At the DFT-r2SCAN level, HfTiP (space group P-62m) shows a dNN(Ti–P) of 2.47 Å and a dNN(Hf–P) of 2.74 Å.
According to r²SCAN+U, TlIn2NpI6 (space group R3) has a dNN(Np–I) of 3.12 Å, a dNN(In–I) of 3.44 Å and a dNN(Tl–I) of 3.46 Å.
According to DFT-r2SCAN, TiNbMoAl (space group F-43m) has a dNN(Nb–Mo) of 2.77 Å, a dNN(Ti–Al) of 2.77 Å and a dNN(Ti–Mo) of 2.77 Å.
According to DFT-r2SCAN, Nb6P2N (space group C2/m) has a dNN(Nb–N) of 2.19 Å and a dNN(Nb–P) of 2.54 Å.
According to DFT-r2SCAN, ScHf3Ir12 (space group P4/mmm) has a dNN(Hf–Ir) of 2.78 Å, a minimum Ir–Ir interatomic distance of 2.78 Å and a dNN(Sc–Ir) of 2.78 Å.
According to r²SCAN+rVV10, SbAt3Cl8 (space group P-1) has a dNN(Sb–Cl) of 2.36 Å, a dNN(At–Cl) of 2.47 Å and a minimum At–At interatomic distance of 3.06 Å.
According to DFT-r2SCAN, MnCu2Au2 (space group C2/m) has a dNN(Cu–Au) of 2.67 Å and a dNN(Mn–Au) of 2.69 Å.
At the DFT-r2SCAN level, Mn2CuZn12 (space group Pmmm) shows a minimum Zn–Zn interatomic distance of 2.42 Å, a dNN(Cu–Zn) of 2.48 Å and a minimum Mn–Mn interatomic distance of 2.73 Å.
At the DFT-r2SCAN level, La(SeO3)2 (space group P21/c) shows a dNN(Se–O) of 1.67 Å and a dNN(La–O) of 2.44 Å.
At the r²SCAN+rVV10 level, Sr7Br2Cl12 (space group P-6) shows a dNN(Sr–Cl) of 2.88 Å and a dNN(Sr–Br) of 3.59 Å.
At the DFT-r2SCAN level, Zr2VFe3 (space group R-3m) shows a dNN(V–Fe) of 2.52 Å and a dNN(Zr–Fe) of 2.96 Å.
According to r²SCAN+rVV10, K3LaNd2Te6 (space group C2/m) has a dNN(Nd–Te) of 3.19 Å, a dNN(La–Te) of 3.23 Å and a dNN(K–Te) of 3.48 Å.
According to DFT-r2SCAN, SrZnOS (space group Cmcm) has a dNN(Zn–O) of 1.97 Å, a dNN(Zn–S) of 2.28 Å and a dNN(Sr–O) of 2.73 Å.
At the r²SCAN+rVV10 level, C2H4N2O2 (space group P21/c) shows a dNN(H–N) of 1.01 Å, a dNN(C–H) of 1.08 Å and a dNN(O–N) of 1.25 Å.
At the DFT-r2SCAN level, Er2MnC4 (space group P-1) shows a minimum C–C interatomic distance of 1.36 Å, a dNN(Mn–C) of 1.91 Å and a dNN(Er–C) of 2.33 Å.
According to r²SCAN+rVV10, Rb2NaSbCl6 (space group Fm-3m) has a dNN(Sb–Cl) of 2.63 Å, a dNN(Na–Cl) of 2.66 Å and a dNN(Rb–Cl) of 3.74 Å.